## tetragonal Sr2Cd [I4/mmm]
r2SCAN results
net magnetic moment μ: 0.0 μ_B/atom

## cubic Li6GeBr8 [Fm-3m]
r2SCAN+rVV10 results
net magnetic moment μ: 0.0 μ_B/atom

## rhombohedral NaGaTe2 [R3m]
r2SCAN results
net magnetic moment μ: 0.0 μ_B/atom

## RbHSe [R3m]
r2SCAN+rVV10 results
net magnetic moment μ: 0.0 μ_B/atom

## cubic TlBa2NbO6 [Fm-3m]
HSE06 results
net magnetic moment μ: 0.0 μ_B/atom

## Sr2NF [R-3m]
r2SCAN+rVV10 results
net magnetic moment μ: 0.0 μ_B/atom

## tetragonal RhZn2 [I4/mmm]
r2SCAN results
net magnetic moment μ: 0.0 μ_B/atom

## alpha-alumina
r2SCAN results
net magnetic moment μ: 0.0 μ_B/atom

## trigonal ScTi2S4Cl3 [P-3]
r2SCAN+D4 results
net magnetic moment μ: 0.0 μ_B/atom

## NbSeS [P63mc]
PBEsol results
net magnetic moment μ: 0.0 μ_B/atom

## monoclinic Li2ThO3 [C2/c]
r2SCAN results
net magnetic moment μ: 0.0 μ_B/atom

## trigonal BaSn2I6 [P-31m]
r2SCAN+rVV10 results
net magnetic moment μ: 0.0 μ_B/atom

## rhombohedral KIrTe2 [R-3m]
r2SCAN+rVV10 results
net magnetic moment μ: 0.0 μ_B/atom

## rhombohedral Ba2(BH4)Br3 [R3m]
r2SCAN+rVV10 results
net magnetic moment μ: 0.0 μ_B/atom

## hexagonal Li4(O2)F3 [P-6m2]
r2SCAN results
remark: the magnetic order is undecided
net magnetic moment μ: 0.1 μ_B/atom

## Ac2BiPo [R-3m]
r2SCAN results
net magnetic moment μ: 0.0 μ_B/atom